DFT results

compound & symmetry & case & method & result \\
\hline
pyrite-type GeO2 & - & (111) facet & r2SCAN & specific surface energy 1.02 J/m^2 \\
Ti3VNi2 & Fd-3m & - & r2SCAN & calculated band gap 0.00 eV \\
TaB6 & P3m1 & - & r2SCAN & ρ 6.81 g/cc; energy relative to competing phases 208 meV/atom; crystal binding energy relative to isolated atoms 6.58 eV/atom; Fermi-level density of states 0.09 per eV per atom \\
HfTi2O6 & Pbcn & - & r²SCAN+rVV10 & ρ 6.58 g/cc; energy relative to competing phases 1 meV/atom; crystal binding energy relative to isolated atoms 7.27 eV/atom \\
RbCeHgO3 & C2/m & - & r2SCAN & ρ 6.26 g/cc; energy relative to competing phases 117 meV/atom; crystal binding energy relative to isolated atoms 4.51 eV/atom \\
Sn3MoO6 & P-1 & - & r²SCAN+rVV10 & ρ 6.26 g/cc; energy relative to competing phases 59 meV/atom; crystal binding energy relative to isolated atoms 5.11 eV/atom \\
NaBaTaReO6 & P42/mmc & - & HSE06 & calculated minimum direct band gap 2.50 eV; ρ 8.17 g/cc; energy relative to competing phases 22 meV/atom \\
V(AsO4)F & C2/m & - & r²SCAN+U+rVV10 & calculated band gap 1.28 eV \\